DFT results

Within r²SCAN-D4//PBE0-D3(BJ), the gas-phase reaction Zn(vinyl)2 → ZnH(vinyl) + C2H2 (remark: not checked against measurements) is found to have a reaction enthalpy at 298 K of 172.3 kJ/mol.
Within r²SCAN-D4//PBE0-D3(BJ), the gas-phase reaction NbI4 → NbI3 + I (remark: not checked against measurements) is found to have a reaction enthalpy at 298 K of 278.4 kJ/mol.
Within ωB97M-V//ωB97X-D3(BJ), the gas-phase abstraction Ru(chd)(CO)3 + OH → Ru(cyclo[CH2CHCHCHCHCH])(CO)3 + H2O (chd: 1,3-cyclohexadiene) (remark: this method missed its lab check on transition metals' reaction enthalpies) is found to have a reaction enthalpy at 298 K of -124.6 kJ/mol, a Gibbs energy of reaction at 100 °C and 1 bar of -134.5 kJ/mol, a Gibbs energy of reaction at 200 °C and 1 bar of -137.2 kJ/mol, a Gibbs energy of reaction at 300 °C and 1 bar of -139.8 kJ/mol and a Gibbs energy of reaction at 400 °C and 1 bar of -142.5 kJ/mol.
Within optB88-vdW//PBE0-D3(BJ), the gas-phase reaction Rh(acac)3 → Rh(acac)2(CH3) + CH3C(O)CHCO (acac: acetylacetonate) (remark: not checked against measurements) is found to have a reaction enthalpy at 298 K of 196.8 kJ/mol.
Within PBE0-D3(BJ), the gas-phase reaction Al(CH3CH(CH2)CH3)Cl2 → Al(CH3CHCH2)Cl2 + CH3 (remark: not checked against measurements) is found to have a reaction enthalpy at 298 K of 316.2 kJ/mol and a reaction entropy at 298 K and 1 bar of 167 J/(mol K).
the gas-phase reaction CF2CCHC(CF2)OH → CF2CCCCF2 + H2O was studied in r²SCAN-D4//PBE0-D3(BJ) (remark: not checked against measurements), where its reaction enthalpy at 298 K equals 112.6 kJ/mol.
the gas-phase reaction SiH3Et → SiH4 + C2H4 was studied in ωB97M(2)//PBE0-D3(BJ) (remark: not checked against measurements), where its reaction enthalpy at 298 K equals 123.8 kJ/mol.
the gas-phase ligand exchange Cu(acac)2 + AlH(CH3)2 → CuH(acac) + Al(acac)(CH3)2 (acac: acetylacetonate) was studied in PBE0-D3(BJ)//ωB97X-D3(BJ) (remark: not checked against measurements), where its reaction enthalpy at 298 K equals -108.3 kJ/mol.
Within PBE0-D3(BJ)//ωB97X-D3(BJ) (ωB97X-V for some structures), the gas-phase reaction MoOF4 + cyclo[NHSiH2NHSiH2] → Mo(cyclo[NSiH2NHSiH2])(OH)F4 (second reactant: a molecular model of a silazane ring of two Si; surface modeled: silicon nitride) (remark: not checked against measurements; a structure keeps a stray imaginary mode) is found to have a reaction enthalpy at 298 K of 28.4 kJ/mol.
Within ωB97M(2)//PBE0-D3(BJ), the gas-phase reaction CF3CHO → CF2CO + HF (remark: not checked against measurements) is found to have a reaction enthalpy at 298 K of 197.2 kJ/mol.
the gas-phase reaction WF3 → WF2 + F was studied in r²SCAN-D4//PBE0-D3(BJ) (remark: the program warned about an electronic state; spin-orbit coupling is treated only roughly; a ground state's spin is unsure), where its reaction enthalpy at 298 K equals 574.6 kJ/mol.
the gas-phase ligand exchange IrF6 + AlCl3 → IrClF5 + AlCl2F was studied in CCSD(T)//ωB97X-D3(BJ) (remark: not checked against measurements; strong spin-orbit coupling is left out), where its reaction enthalpy at 298 K equals -66.6 kJ/mol.
Within RPBE//PBE0-D3(BJ), the gas-phase reaction AlFI2 → AlFI + I (remark: not checked against measurements) is found to have a reaction enthalpy at 298 K of 287.2 kJ/mol.
the vapor-phase conversion of PtF6 and AlCl3 into PtClF5 and AlCl2F by exchange of ligands was studied in PW6B95-D3(BJ)//ωB97X-D3(BJ) (remark: not checked against measurements; strong spin-orbit coupling is left out), where its reaction enthalpy at 298 K equals -108.1 kJ/mol.
the gas-phase insertion ScCl3 + SiCl2 → Sc(SiCl3)Cl2 was studied in PBE0-D3(BJ)//ωB97X-D3(BJ) (remark: the same calculation in ωB97M-V missed its lab check on transition metals' reaction enthalpies), where its reaction enthalpy at 298 K equals -98.0 kJ/mol.
Within PBE0-D3(BJ), the gas-phase reaction Ta(NtBu)(NMe2)3 + H2O → Ta(NtBu)(NMe2)2(OH) + HNMe2 (remark: not checked against measurements) is found to have a reaction enthalpy at 298 K of -44.0 kJ/mol and a reaction entropy at 298 K and 1 bar of 34 J/(mol K).
the gas-phase reaction CO → C + O was studied in rev-vdW-DF2//PBE0-D3(BJ) (remark: not checked against measurements), where its reaction enthalpy at 298 K equals 1104.4 kJ/mol.
Within r²SCAN-D4//ωB97X-D3(BJ), the gas-phase reaction SiCl3(CH2CH2CH3) + Si(CH3)(OSiH3)3 → SiCl2(CH3)(CH2CH2CH3) + SiCl(OSiH3)3 (second reactant: a molecular model of a methyl; surface modeled: a low-k organosilicate) (remark: not checked against measurements) is found to have a reaction enthalpy at 298 K of -6.3 kJ/mol.
Within r²SCAN-D4//PBE0-D3(BJ), the gas-phase reaction SnCl3(NEtMe) → SnHCl3 + MeN=CHMe (remark: not checked against measurements) is found to have a reaction enthalpy at 298 K of 82.7 kJ/mol.
Within PBE0-D3(BJ), the gas-phase reaction SiHMe(OEt)2 + NH3 → SiH(NH2)(OEt)2 + CH4 is found to have a reaction enthalpy at 298 K of -63.0 kJ/mol and a reaction entropy at 298 K and 1 bar of -6 J/(mol K).
the gas-phase reaction Al(CH3CH2CH2CH2)(CH3)2 → Al(C2H4)(CH3)2 + C2H5 was studied in PBE0-D3(BJ) (remark: not checked against measurements), where its reaction enthalpy at 298 K equals 300.1 kJ/mol and its reaction entropy at 298 K and 1 bar equals 195 J/(mol K).
the gas-phase reaction Al(C2H5)2(hfac) → AlH(C2H5)(hfac) + C2H4 (hfac: hexafluoroacetylacetonate) was studied in optB88-vdW//PBE0-D3(BJ) (remark: not checked against measurements), where its reaction enthalpy at 298 K equals 116.0 kJ/mol.
the gas-phase reaction between SiH(CH3)3 and SiHCl yielding the insertion product CH3Si(CH3)2SiH2Cl was studied in PBE0-D3(BJ)//ωB97X-D3(BJ), where its reaction enthalpy at 298 K equals -204.7 kJ/mol.
the gas-phase reaction Al(CH3CH2CH2CH2)(CH3)2 → Al(CH3) + CH3CH2CH2CH2CH3 was studied in CCSD(T)//PBE0-D3(BJ) (remark: not checked against measurements), where its reaction enthalpy at 298 K equals 136.5 kJ/mol.
the gas-phase reaction SiH3OCH(CH2N(CH3)2)(CH3) → Hdmap + SiH2 (Hdmap: 1-dimethylamino-2-propanol) was studied in optB88-vdW//PBE0-D3(BJ) (remark: not checked against measurements), where its reaction enthalpy at 298 K equals 310.9 kJ/mol.
the gas-phase silylation reaction ZrF4 + SiH4 → Zr(SiH3)F3 + HF was studied in PBE0-D3(BJ)//ωB97X-D3(BJ) (remark: not checked against measurements), where its reaction enthalpy at 298 K equals 211.2 kJ/mol.
the gas-phase reaction Ru(C6H6)(tmm) → Ru(tmm) + C6H6 (tmm: trimethylenemethane) was studied in ωB97M(2)//PBE0-D3(BJ) (remark: not checked against measurements; far from the other functionals), where its reaction enthalpy at 298 K equals 340.8 kJ/mol.
the gas-phase reaction MoCl5 + cyclo[OSiH2OSiH2OSiH2] → Mo(OSiH2OSiH2OSiH2Cl)Cl4 (second reactant: a molecular model of a siloxane ring of three Si; surface modeled: silica) was studied in PBE0-D3(BJ)//ωB97X-D3(BJ) (remark: not checked against measurements; the new group bends back onto the metal, which a surface may not allow; the bond is only partly broken in the product), where its reaction enthalpy at 298 K equals -47.9 kJ/mol.
Within PW6B95-D3(BJ)//ωB97X-D3(BJ), the gas-phase reaction MoF6 + Si(NH2)4 → Mo(NH2)F5 + SiF(NH2)3 (second reactant: a molecular model of an amino group; surface modeled: silicon nitride) (remark: not checked against measurements) is found to have a reaction enthalpy at 298 K of -73.8 kJ/mol.
Within PBE0-D3(BJ), the gas-phase reaction LaEt3 → LaHEt2 + C2H4 (remark: not checked against measurements) is found to have a reaction enthalpy at 298 K of 134.2 kJ/mol and a reaction entropy at 298 K and 1 bar of 159 J/(mol K).
the gas-phase reaction Sc(dmap)3 + H2O → Sc(OH)(dmap)2 + Hdmap (dmap: 1-dimethylamino-2-propoxo) was studied in PBE0-D3(BJ) (remark: not checked against measurements), where its reaction enthalpy at 298 K equals 10.4 kJ/mol and its reaction entropy at 298 K and 1 bar equals 77 J/(mol K).
Within PBE0-D3(BJ)//ωB97X-D3(BJ), the gas-phase abstraction Ru(C2H5)Cp(CO)2 + H → Ru(C2H4)Cp(CO)2 + H2 (remark: the same calculation in ωB97M-V missed its lab check on transition metals' reaction enthalpies) is found to have a reaction enthalpy at 298 K of -47.6 kJ/mol.